Computed values

Within r2SCAN on HSE06 geometries, an oxygen vacancy defect in sapphire (Al₂O₃) (charge -1, spin 1/2, about C1 symmetry, nucleus: Al with 3 O at 1.92 to 2.03 Å, 2.68 Å from the atom with the most spin) (remark: this charge is never the stable one; the isotropic part lacks core polarization) is found to have an isotropic ²⁷Al hyperfine coupling a of 11.6 MHz and an axial ²⁷Al hyperfine coupling b (A∥ = a + 2b) of 26.0 MHz. Within r2SCAN+rVV10, the band of the symmetric C-H stretch of CH3 bonded to C (one mode per cell) at the reacting site after the step Si-H* + Si(nPr)Cl3 → Si-Si(nPr)Cl2* + HCl on Si(100)-(2×1), with one H on each dimer atom (1.2 nm² cell) (remark: the product may have lower forms) is found to have a mean length of the stretching bonds of 1.094 Å and a Cartesian force constant between the bond's two atoms (along the bond) of 29.7 eV/Å². Within harmonic transition-state theory on optB88-vdW//rev-vdW-DF2, the I2(a) → 2 I(a) step on a TaSi₂(101̄2) slab with Si termination (remark: the same calculation in rev-vdW-DF2 missed its lab check on barriers; the surface itself rearranges; the saddle is mainly another motion than the bond's breaking) is found to have a log10 of the backward rate constant in s⁻¹ (300 °C, per site at unit coverages) of -9.5. One HCl molecule in compacted SiO₂ glass (at one cell's lowest site, centred 2.78 Å from the nearest atom of the undisturbed glass, closest contact H to O 1.84 Å) was studied in rev-vdW-DF2 on r2SCAN+rVV10 geometries (remark: not checked against measurements; the glass is a bond-switching model; for the intact gas, which may also react with the glass), where its solution energy (from the free gas, negative if bound) equals 0.14 eV. Butyltrihydroxysilane adsorbed on a-HfO₂ slab with 6.7 surface OH per nm² (1.19 nm² cell) was studied in transition-state theory on optB88-vdW//r2SCAN+rVV10 (remark: not checked against measurements; one patch of a glass that a learned potential made), where its Arrhenius activation energy of molecular desorption (250 °C) equals 1.84 eV, its log10 of the rate constant of molecular desorption in s⁻¹ (150 °C) equals -1.4, its log10 of the rate constant of molecular desorption in s⁻¹ (250 °C) equals 2.8, its log10 of the rate constant of molecular desorption in s⁻¹ (350 °C) equals 5.7 and its log10 of the rate constant of molecular desorption in s⁻¹ (450 °C) equals 7.7. one zirconium atom incorporated on the aluminum sublattice of IrAl at 4.4 Å below the Al/Ir-terminated (110) face was studied in BEEF-vdW on rescaled rev-vdW-DF2 geometries (remark: the same calculation in rev-vdW-DF2 missed its lab check on pure metals), where its substitution energy (Zr taken from solid Zr, Al returned to solid Al) equals 0.70 eV. Within DFT-PBEsol, a phosphorus interstitial in α-CaF₂ (in the lowest form on its migration path) (remark: a rival form or path lies close; not checked against measurements) is found to have a relaxation volume (charge -1, Fermi level at the valence band top) of 35.0 Å³ and a relaxation volume (charge -1, Fermi level at the conduction band bottom) of 24.1 Å³. gaseous IrCp(thf)⁻ (quartet, in loosely held pieces, anion of: (cyclopentadienyl)(tetrahydrofuran)iridium) was studied in B2GP-PLYP-D3(BJ)//ωB97X-D3(BJ) (remark: a ground state's spin is unsure), where its electronic energy of the doublet relative to the quartet equals -0.16 eV. Cu on C's site in C in Fd-3m (charge -1, spin 1, about C2v symmetry, nucleus: C with 4 C at 1.53 to 1.55 Å, 3.86 Å from the atom with the most spin, mean of 4 alike) was studied in DD-PBE0 on HSE06 geometries, where its isotropic ¹³C hyperfine coupling a equals 8.32 MHz, its axial ¹³C hyperfine coupling b (A∥ = a + 2b) equals 1.14 MHz and its net spin on the atom (in its Voronoi cell) equals 0.016 electrons. Within DFT-r2SCAN, O vacancy (V_O) in an MIM stack of amorphous ZrO₂ with Pt(111) electrodes (9.6 Å from the electrode's outer plane at interface 1, in the amorphous ZrO2, at a site bonded to 4 Zr, 9.9×10¹³ per cm²) (remark: one site in one model) is found to have a charge state at the electrode's Fermi level of 2 e, a number of Bader electrons that the electrode gains from the defect of 0.77 and a shortest distance across the vacancy, Zr-Zr of 3.65 Å. the gas-phase reaction NO → N + O was studied in r2SCAN-D4//PBE0-D3(BJ) (remark: not checked against measurements), where its reaction enthalpy at 298 K equals 627.1 kJ/mol. the gas-phase ion-pair formation e⁻ + c-C4F6 → C4F5⁺ (SMILES F[C]1C(F)=C(F)C1(F)F) + F⁻ + e⁻ (parent molecule: hexafluorocyclobutene) was studied in PBE0-D3(BJ)//ωB97X-D3(BJ) (remark: not checked against measurements), where its thermochemical threshold energy at 0 K equals 9.68 eV. The band of the twist of NH2 bonded to two Si (mixed with the Mo-N stretch of N bonded to Mo and Si; the higher in wavenumber of 2 such; one mode per cell) at the reacting site after the step N-MoF5* + N2H4 → N-MoF4(NHNH2)* + HF (earlier: MoF6 binds at N-H and loses F as HF; one surface proton had also moved) on (0001) surface of β-Si₃N₄ bearing 6.0 NH₂ and 6.0 NH per square nanometer (1.5 nm² cell) was studied in r2SCAN+rVV10 (remark: the product may have lower forms), where its share of the named motion in the band equals 49 %. the conversion of NH₃ and Si(OH)(NHSiH₃)₃ to SiH₃(NH₂) and Si(OH)(NH₂)(NHSiH₃)₂ in an aqueous medium (undissociated molecules at 1 mol/L in pure water, no explicit solvent) was studied in ωB97M-V/SMD//B3LYP-D4 (remark: checked against only a few measurements), where its Gibbs energy of reaction at 25 °C equals 11.2 kJ/mol and its electronic energy of reaction equals 19.3 kJ/mol. Within r2SCAN-D4//ωB97X-D3(BJ), the gas-phase dissociative electron attachment e⁻ + GeMe(NH2)3 → GeMe(NH2)2⁻ + NH2 (remark: not checked against measurements) is found to have a thermochemical threshold energy at 0 K of 2.22 eV. A Zn atom (bonded to 4 O; 2.76 Å from the defect) at interstitial H (charge -1; as H on metal; nearest metals In at 1.8 Å, Zn at 1.9 Å, In at 2.7 Å, Zn at 2.8 Å and Zn at 3.6 Å) in amorphous In-Ga-Zn oxide (In:Ga:Zn = 5:1:3) was studied in DFT-r2SCAN (remark: not checked against measurements; a learned potential made the glass; usually not the lowest form at this charge; without the cell's charged background, about 0.2 eV higher per unit of positive charge; with the core hole its sign may differ), where its initial-state Zn 1s binding-energy shift (relative to its element's mean in the defect-free film) equals -0.13 eV and its initial-state Zn 1s binding-energy shift (relative to the same atom without the defect) equals -0.11 eV. gaseous VCp (name: (cyclopentadienyl)vanadium) was studied in r2SCAN-D4//ωB97X-D3(BJ) (remark: not checked against measurements; a ground state's spin is unsure), where its adiabatic electron affinity equals 0.58 eV and its anion vertical detachment energy equals 0.56 eV. Within DD-PBE0 on HSE06 geometries, a defect pair of an oxygen interstitial and interstitial carbon in 4H-SiC in P6₃mc, hexagonal (4H polytype, charge -1, spin 1/2, about Cs symmetry, nucleus: O with 1 C at 1.42 Å and 3 Si at 1.93 to 1.94 Å, part of the defect, 2.22 Å from the atom with the most spin) is found to have an isotropic ¹⁷O hyperfine coupling a of 1.73 MHz, an axial ¹⁷O hyperfine coupling b (A∥ = a + 2b) of -1.14 MHz, a quadrupole coupling eQVzz/h of ¹⁷O of -8.30 MHz and a net spin on the atom (in its Voronoi cell) of 0.005 electrons. Within DFT-HSE06, Ti adatom on free-standing monolayer SnO (remark: the defect holds the carrier little better than the perfect sheet does; the electrons may not be bound; the same atoms are lower as another defect; one charge is never the lowest in HSE06 (negative U); an unsure charge correction; such values missed their lab check) is found to have a transition level above valence band (-1/-2) of 4.17 eV, a transition level below conduction band (-1/-2) of -0.18 eV and a transition level relative to the vacuum level (-1/-2) of -1.93 eV. the second intermediate in the aqueous cleavage of the Si-O bond of Si(OH)2-O in the ring Si(OH)2O(SiH2O)3 (a cluster model of SiO2) by water (3 further explicit waters, in pure water, associative path; at this point: adduct) was studied in ωB97M-V/SMD//B3LYP-D4, where its Si-O Wiberg bond order (bond to the leaving group) equals 0.61, its intrinsic atomic orbital charge on the central Si equals 1.87 e and its intrinsic atomic orbital charge on the leaving O equals -1.01 e. Al at the Ir(111)/TiN(111) coincidence interface with Ti-terminated TiN (substituting on the most open Ir site, one solute atom per 1.02 nm², matched at 16:13 surface cells, rotated by 13.9°, TiN strained by 0.8% and 0.8%) was studied in DFT-r2SCAN (remark: not checked against measurements; an idealized interface, with no sites tried inside the TiN), where its segregation energy from a substitutional site in bulk Ir (negative if bound) equals 0.77 eV. One Cl2 molecule in P-doped silica glass (PSG, atomic P/Si = 1/8, Si₃₂P₄O₇₄ supercell) (at one cell's lowest site, centred 2.67 Å from the nearest atom of the undisturbed glass, closest contact Cl to O 2.84 Å) was studied in r2SCAN+rVV10 (remark: not checked against measurements; the glass is a bond-switching model), where its solution energy (from the free gas, negative if bound) equals -0.09 eV and its zero-point correction to the solution energy equals 0.04 eV. Within r2SCAN-D4/SMD//B3LYP-D4, Si-Si bond cleavage by aqueous OH⁻ at SiH₂-SiH₂ in the SiH₂(SiH₂)₅ ring cluster model of amorphous silicon (3 further explicit waters, etchant at 1 mol/L, associative path) (remark: this method missed its lab check) is found to have a Gibbs energy of the reactant complex relative to the separated reactants (25 °C) of 29.0 kJ/mol, a Gibbs energy of the first transition state relative to the separated reactants (Si-O forms, 25 °C) of 50.9 kJ/mol, a Gibbs energy of the first intermediate relative to the separated reactants (adduct, 25 °C) of 31.8 kJ/mol, a Gibbs energy of the second transition state relative to the separated reactants (Si-Si breaks, 25 °C) of 53.0 kJ/mol, a Gibbs energy of the second intermediate relative to the separated reactants (with the bond broken and a new group on the center, 25 °C) of 28.6 kJ/mol and a Gibbs energy of the third transition state relative to the separated reactants (H transfer, 25 °C) of 24.6 kJ/mol. the gas-phase ion-pair formation e⁻ + CF3CN → CF3⁺ + CN⁻ + e⁻ (parent molecule: trifluoroacetonitrile) was studied in ωB97M-V//ωB97X-D3(BJ) (remark: not checked against measurements), where its thermochemical threshold energy at 0 K equals 9.84 eV. Within r2SCAN ΔSCF on r2SCAN+rVV10 geometries, a surface Mg atom (bonded to 5 O; 2.2 Å below the adsorbate-free surface's top heavy atom) beside intact adsorbed TiCl4 on bare MgO(100) (coverage 0.71 per nm²) (remark: its lab check passed, but had no case like this; its calibration, in a metal, may not carry over; a bond of the surface opens) is found to have a core-level Mg 2p3/2 binding energy (from the vacuum level of the adsorbate-free surface, calibrated to one measured line) of 53.62 eV. Within r2SCAN+rVV10, a free-standing (100) film of 8 cation layers cut from anatase (I41/amd) TiO2 (2×1 cell, with 4 H2O taken up on each face per 72 Å² cell) (remark: not checked against measurements) is found to have a mean bond length of O bound to 2 cations (at the surface) of 1.84 Å, a mean Bader charge of O bound to 2 cations (at the surface) of -1.06 e, a mean bond length of O bound to 3 cations (at the surface) of 1.97 Å, a mean Bader charge of O bound to 3 cations (at the surface) of -1.19 e, a mean bond length of OH bound to 1 cation (at the surface) of 1.96 Å and a mean Bader charge of OH bound to 1 cation (at the surface) of -0.65 e. The reaction Si-C + H2O → Si-OH + H-C of one molecule with one Si-C bond in hydrogenated amorphous silicon carbonitride (SiCN:H) with 21% H (modelled as Si46N32C26H28) (lowest found in a search over such bonds) was studied in rev-vdW-DF2 on r2SCAN+rVV10 geometries (remark: the same calculation in r2SCAN+rVV10 missed its lab check on reaction energies; the glass is a bond-switching model; this glass's gap and easiest reactions may be those of defects), where its reaction energy (from the free gas and the empty glass, negative if favourable) equals -1.62 eV. Within PBE0-D3(BJ), the gas-phase reaction Rh(Me-amd)(CO)2 + NH3 → Rh(NH2)(CO)2 + HMe-amd (Me-amd: N,N'-dimethylacetamidinato) (remark: not checked against measurements) is found to have a reaction enthalpy at 298 K of 127.1 kJ/mol and a reaction entropy at 298 K and 1 bar of 33 J/(mol K). A Zn atom (bonded to 4 O at 1.91 to 2.03 Å) in amorphous Ga-Zn oxide (Ga:Zn = 1:5) (defect-free, quenched sample 1) was studied in r2SCAN with semicore states (remark: such values missed their lab check; a learned potential made the glass), where its quadrupole coupling C_Q of ⁶⁷Zn equals 14.6 MHz. Within DFT-r2SCAN, 3C-SiC:Sn (F-43m, 0.926% of C sites, [Sn] = 4.5×10²⁰ cm⁻³) (periodic array of neutral dopants, at the undoped r2SCAN lattice, no spin-orbit coupling) (remark: not checked against measurements; other states lie between the host-like edges) is found to have a calculated gap between the doped cell's filled and empty bands (at the sampled k-points) of 0.884 eV. A Cl atom (bonded to Mo; one of 2 alike) of intact adsorbed MoOCl4 on TiN(111), with a full layer of O in the places of the next N, and H on one O in three (coverage 1.08 per nm²) was studied in PBEsol ΔSCF on r2SCAN+rVV10 geometries (remark: its lab check passed, but had no case like this; an idealized termination; a bond of the surface opens; a charge-transfer final state, so the main line may lie higher), where its core-level Cl 2p3/2 binding energy (from the Fermi level, calibrated to one measured line) equals 198.16 eV. An O atom (bonded to 1 In and 2 Ga; 2.85 Å from the defect) at an O vacancy (charge +2; the missing O was bonded to 2 In and 2 Ga; nearest metals In at 2.2 Å, Ga at 2.2 Å, Ga at 2.3 Å, In at 2.4 Å and In at 3.0 Å) in amorphous multicomponent oxide with In, Ga and Zn cations in a mole ratio of 3:2:1 was studied in DFT-r2SCAN (remark: such values missed their lab check; a learned potential made the glass; includes a lasting rearrangement of the glass), where its quadrupole coupling C_Q of ¹⁷O equals 4.41 MHz and its field-gradient asymmetry η equals 0.86.